Simulation summary

Ti$_{4}$Ag$_{4}$Cu$_{4}$Al$_{3}$Ga (P-43m, no. 215) / r²SCAN / formation energy: -0.14 eV/atom
TaMnRh$_{6}$ (P4/mmm, no. 123) / LDA / magnetic moment: 0.34 μB/atom
ScPt$_{3}$Al$_{2}$ (P6$_{3}$/mmc, no. 194) / PBEsol / density of states within about 0.4 eV of the Fermi level: 0.292 states/eV per atom
Mn$_{2}$CoGa (F-43m, no. 216) / r²SCAN+rVV10 / density of states within about 0.4 eV of the Fermi level: 0.389 states/eV per atom / spin polarisation near the Fermi level: 12.87 % / largest spin moment on one atom: 3.664 μB
Ba$_{3}$Hf$_{2}$VO$_{9}$ (P-3m1, no. 164), neutral hafnium self-interstitial, 30 atoms per supercell / r²SCAN / largest shift of a host atom: 0.982 Å
LaPtAl (Pnma), (001) surface, 3.9 Å film / PET-OMAD-S (machine-learned potential) / surface energy: 1.03 J/m2
CdInSbSe (R3m, no. 160), zinc on the cadmium site, 1 out of 7 / r²SCAN / substitution energy: 0.18 eV
La$_{3}$FeC$_{3}$ (Cmcm, no. 63) / PBEsol / calculated band gap: 0.00 eV
(100) AuCu$_{5}$ surface (Cmmm, no. 65), 9.2 Å thick layer / HSE06 (remark: doubtful: the k-mesh, or the interpolation on it, may be too coarse) / work function: 4.40 eV
Ca$_{3}$Mg$_{2}$Al (Cmmm, no. 65), neutral aluminum vacancy, 36 atoms per supercell / HISS / density of states within about 0.4 eV of the Fermi level: 0.555 states/eV per atom
(110) La$_{4}$YCu$_{5}$ surface (P4/mmm, no. 123), 5.0 Å thick layer / HSEsol / work function: 2.76 eV
Ba$_{2}$CaYTe$_{4}$ (P2/m, no. 10) / r²SCAN+rVV10 / density of states within about 0.4 eV of the Fermi level: 0.311 states/eV per atom
normal spinel magnesium orthostannate (Fd-3m, no. 227) / MACE-MPA-0 (machine-learned potential) / bulk modulus: 148 GPa
TiAg$_{4}$ (I4/m, no. 87) / SevenNet-l3i5 (machine-learned potential) / bulk modulus: 107 GPa
Y2Cu2Ga (C2/c), (010) surface, 8.1 Å film / r²SCAN / work function: 3.39 eV
SnGe7Si4 (Pm) / PET-OMAD-S (machine-learned potential) / formation energy: 0.04 eV/atom